Computed values

4H-silicon carbide in P6<sub>3</sub>mc, no. 186, B–As defect pair (B<sub>Si</sub>–As<sub>Si</sub>), 4H polytype, charge 0, on the Si site with 4 C at 1.88 to 1.89 Å and the Si site with 4 C at 1.89 to 1.90 Å, atom: B with 4 C at 1.76 to 1.77 Å, part of the defect; r2SCAN ΔSCF (remark: such values missed their lab check, which had only other elements); core-level B 1s binding-energy shift (relative to B on Si's site at charge -1): 0.46 eV; initial-state part of the B 1s shift (relative to B on Si's site at charge -1): 0.45 eV; final-state (screening) part of the B 1s shift (relative to B on Si's site at charge -1): 0.01 eV